Within ωB97M-V//ωB97X-D3(BJ), gaseous SiFCl3 (name: trichlorofluorosilane) is found to have a Cl 3p character of the excess-electron orbital in the relaxed anion of 39 %, a Si 3s character of the excess-electron orbital in the relaxed anion of 31 %, a Si 3p character of the excess-electron orbital in the relaxed anion of 21 %, a weight of the relaxed anion's excess-electron orbital outside the span of the occupied free-atom shells of 5 % and a r_rms of the extra electron's orbital in the relaxed anion of 2.1 Å.
gaseous GeCl3(OH) (name: trichloro(hydroxy)germane) was studied in ωB97M-V//ωB97X-D3(BJ), where its Cl 3p character of the excess-electron orbital in the relaxed anion equals 46 %, its Ge 4s character of the excess-electron orbital in the relaxed anion equals 30 %, its Ge 4p character of the excess-electron orbital in the relaxed anion equals 15 %, its O 2p character of the excess-electron orbital in the relaxed anion equals 4 % and its r_rms of the extra electron's orbital in the relaxed anion equals 2.2 Å.
Within ωB97M-V//ωB97X-D3(BJ), gaseous SnCl3(NiPr2) (name: trichloro(diisopropylamido)tin) is found to have a Cl 3p character of the excess-electron orbital in the relaxed anion of 38 %, a Sn 5s character of the excess-electron orbital in the relaxed anion of 31 %, a Sn 5p character of the excess-electron orbital in the relaxed anion of 17 %, a N 2p character of the excess-electron orbital in the relaxed anion of 7 % and a r_rms of the extra electron's orbital in the relaxed anion of 2.3 Å.
Within ωB97M-V//ωB97X-D3(BJ), gaseous GeCl3(OCH2CF3) (name: trichloro(2,2,2-trifluoroethoxy)germane) is found to have a Cl 3p character of the excess-electron orbital in the relaxed anion of 48 %, a Ge 4s character of the excess-electron orbital in the relaxed anion of 30 %, a Ge 4p character of the excess-electron orbital in the relaxed anion of 14 % and a r_rms of the extra electron's orbital in the relaxed anion of 2.2 Å.
Within ωB97M-V//ωB97X-D3(BJ), gaseous SnCl2(OtBu) (name: (tert-butoxo)dichlorotin) is found to have a Cl 3p character of the excess-electron orbital in the relaxed anion of 32 %, a Sn 5s character of the excess-electron orbital in the relaxed anion of 31 %, a Sn 5p character of the excess-electron orbital in the relaxed anion of 25 %, an O 2p character of the excess-electron orbital in the relaxed anion of 6 % and a r_rms of the extra electron's orbital in the relaxed anion of 2.2 Å.
Within ωB97M-V//ωB97X-D3(BJ), gaseous ClF3 (name: chlorine trifluoride) is found to have a Cl 3p character of the excess-electron orbital in the relaxed anion of 61 %, a F 2p character of the excess-electron orbital in the relaxed anion of 37 % and a r_rms of the extra electron's orbital in the relaxed anion of 1.5 Å.
gaseous GeFCl3 (name: trichlorofluorogermane) was studied in ωB97M-V//ωB97X-D3(BJ), where its Cl 3p character of the excess-electron orbital in the relaxed anion equals 49 %, its Ge 4s character of the excess-electron orbital in the relaxed anion equals 32 %, its Ge 4p character of the excess-electron orbital in the relaxed anion equals 11 % and its r_rms of the extra electron's orbital in the relaxed anion equals 2.2 Å.
gaseous GeCl3(OMe) (name: trichloro(methoxy)germane) was studied in ωB97M-V//ωB97X-D3(BJ), where its Cl 3p character of the excess-electron orbital in the relaxed anion equals 47 %, its Ge 4s character of the excess-electron orbital in the relaxed anion equals 30 %, its Ge 4p character of the excess-electron orbital in the relaxed anion equals 14 % and its r_rms of the extra electron's orbital in the relaxed anion equals 2.2 Å.
gaseous Si(nPr)Cl3 (name: trichloro(propyl)silane) was studied in ωB97M-V//ωB97X-D3(BJ), where its Cl 3p character of the excess-electron orbital in the relaxed anion equals 35 %, its Si 3p character of the excess-electron orbital in the relaxed anion equals 30 %, its Si 3s character of the excess-electron orbital in the relaxed anion equals 25 %, its weight of the relaxed anion's excess-electron orbital outside the span of the occupied free-atom shells equals 5 % and its r_rms of the extra electron's orbital in the relaxed anion equals 2.1 Å.
Within ωB97M-V//ωB97X-D3(BJ), gaseous GeCl3(NCO) (name: trichloro(isocyanato)germane) is found to have a Cl 3p character of the excess-electron orbital in the relaxed anion of 47 %, a Ge 4s character of the excess-electron orbital in the relaxed anion of 30 %, a Ge 4p character of the excess-electron orbital in the relaxed anion of 14 % and a r_rms of the extra electron's orbital in the relaxed anion of 2.2 Å.
gaseous SiCl4(NHMe2) (name: tetrachloro(dimethylamine)silicon) was studied in ωB97M-V//ωB97X-D3(BJ), where its Cl 3p character of the excess-electron orbital in the relaxed anion equals 36 %, its Si 3s character of the excess-electron orbital in the relaxed anion equals 33 %, its Si 3p character of the excess-electron orbital in the relaxed anion equals 17 %, its N 2p character of the excess-electron orbital in the relaxed anion equals 5 %, its weight of the relaxed anion's excess-electron orbital outside the span of the occupied free-atom shells equals 5 % and its r_rms of the extra electron's orbital in the relaxed anion equals 2.2 Å.
Within ωB97M-V//ωB97X-D3(BJ), gaseous Ge(SiCl3)Cl3 (name: trichloro(trichlorosilyl)germane) is found to have a Cl 3p character of the excess-electron orbital in the relaxed anion of 45 %, a Ge 4s character of the excess-electron orbital in the relaxed anion of 24 %, a Ge 4p character of the excess-electron orbital in the relaxed anion of 23 % and a r_rms of the extra electron's orbital in the relaxed anion of 2.3 Å.